Calculated properties

Q: What does RPBE//rev-vdW-DF2 give for the reaction RuCl2(CO)3* + AlH3* → RuCl(CO)3* + AlH3Cl* on Al-terminated RuAl(100) (remark: no saddle, as the path falls straight to the products)?
A: The maximum energy along the proposed reaction path, relative to the separately adsorbed reactants is 0.38 eV.

Q: What does HISS + transition-state theory with a kT/h prefactor give for a threefold-coordinated Ge atom with one dangling bond and three Ge neighbours, near the interface between GeO2 and Ge(001) (1.5 Å into the Ge from interface 2, total charge 0, reaction: Ge-H → H in one of that atom's back bonds) (remark: one path at one site in one model; the bonds that change differ from those named; not checked against measurements)?
A: The log10 kf (kf in s⁻¹, ZPE-corrected) at 125 °C is -2.3, the log10 kf (kf in s⁻¹, ZPE-corrected) at 400 °C is 4.2, the base-10 logarithm of the reverse rate constant (s⁻¹) including zero-point energy at 125 °C is 6.7 and the base-10 logarithm of the reverse rate constant (s⁻¹) including zero-point energy at 400 °C is 9.5.

Task: estimate the harmonic transition-state theory on optB88-vdW//rev-vdW-DF2 result for the reaction Me-amd* → CH3NC(CH3)NCH2* + H* on Rh(111) (Me-amd: N,N'-dimethylacetamidinate) (remark: the same calculation in rev-vdW-DF2 missed its lab check on barriers).
Answer: log₁₀ of the forward rate constant kf (s⁻¹) at 200 °C 8.2, log₁₀ of the forward rate constant kf (s⁻¹) at 300 °C 9.0, log₁₀ of the forward rate constant kf (s⁻¹) at 400 °C 9.6 and log10 of the site-normalized backward rate constant in s⁻¹ at unit coverages, 300 °C 5.8

Task: estimate the r²SCAN result for the Σ3 [1-10] (22-1)/(001) asymmetrical tilt grain boundary in bcc molybdenum (remark: this method missed its lab check).
Answer: EGB 1.408 J/m2 and ΔV/A 0.15 Å

Q: What does optB88-vdW//r²SCAN+rVV10 give for the reaction [C4H4N]* + Hf(NMe2)4 → NMe2* + [C4H4N]Hf(NMe2)3* (Hf(NMe2)4 = tetrakis(dimethylamido)hafnium) at a full inhibitor layer of pyrrole (bound by pyrrole → C4H4N* + ½ H2; 4.0 per nm²) on bare copper(111) (lateral cell area: 1.48 nm²) (remark: not checked against measurements; a product has no bond to the surface, and might desorb)?
A: The ΔEr for forming the adsorbed products from the non-interacting reactants is -0.48 eV.

Q: What does harmonic transition-state theory on rev-vdW-DF2 give for the step in which adsorbed CCCHO and adsorbed O react to give adsorbed CCCO and adsorbed OH on Ru(10-15) (remark: this method missed its lab check on barriers)?
A: The log10 of the forward rate constant in site⁻¹ s⁻¹ at 200 °C and unit coverages is -3.3, the log10 of the forward rate constant in site⁻¹ s⁻¹ at 300 °C and unit coverages is -0.3, the log10 of the forward rate constant in site⁻¹ s⁻¹ at 400 °C and unit coverages is 1.7 and the log10 of the site-normalized backward rate constant in s⁻¹ at unit coverages, 300 °C is 0.8.

Task: estimate the RPBE on r²SCAN+rVV10 geometries result for single Ga atom on a freestanding h-BN sheet, one layer thick, with one B atom removed (remark: not checked against measurements; leaving the opening costs more).
Answer: penetration barrier through the sheet from the landing site 0.72 eV

Q: What does LC-ωPBE-D3(BJ)/SMD//B3LYP-D4 give for the aqueous cleavage of the Si-N bond of Si(OH)3-NHSi(CH3)3 (a cluster model of SiCN) by acid hydrolysis with H3O⁺ (3 further explicit waters, etchant at 1 mol/L, an alternative to the lowest path found, associative path) (remark: this method missed its lab check; the vibrations don't confirm a saddle; ωB97M-V's Si-N barriers are far below those from measured etch rates)?
A: The activation free energy at 25 °C (largest rise from the reactants or any earlier minimum) is 43.5 kJ mol⁻¹.